Simulation summary

amorphous TiO₂ with 4.1 OH/nm², reaction [C2H3O2]* + MoCl5 → Cl* + [C2H3O2]MoCl4* at a full inhibitor layer of acetic acid (bound by AcOH + OH* → C2H3O2* + H2O; 4.1 per nm²), less one molecule per cell,, 1.46 nm² surface unit cell, gas-phase pressure of 10 Pa | transition-state theory on rev-vdW-DF2//r²SCAN+rVV10 (remark: not checked against measurements; an unconfirmed saddle; one patch of a glass that a learned potential made; other bonds change too; with estimated vibrations) | decadic logarithm of the rate coefficient in s⁻¹ for reaction out of the adsorbed state at 400 °C: 5.3